DFT results

| Crystal | System | Theory | Remark | Quadrupole coupling C_Q of ⁷¹Ga [MHz] |
|---|---|---|---|---|
| amorphous Ga-Zn-O with Ga:Zn = 5:1 | Ga atom (bonded to 4 O; 3.89 Å from the defect) at an O vacancy (charge +2; the missing O was bonded to 2 Ga and 2 Zn; nearest metals Ga at 2.2 Å, Ga at 2.4 Å, Zn at 2.5 Å, Zn at 2.8 Å and Ga at 3.4 Å) | HSE06 on r2SCAN geometries | such values missed their lab check; a learned potential made the glass | 24.0 |
| amorphous Ga-Zn-O with Ga:Zn = 2:1 | Ga atom (bonded to 4 O; 3.88 Å from the defect) at interstitial H (charge -1; as H on metal; nearest metals Ga at 1.6 Å, Zn at 1.9 Å, Ga at 3.0 Å, Ga at 3.3 Å and Ga at 3.6 Å) | HSE06 on r2SCAN geometries | such values missed their lab check; a learned potential made the glass; usually not the lowest form at this charge; includes a lasting rearrangement of the glass | 17.8 |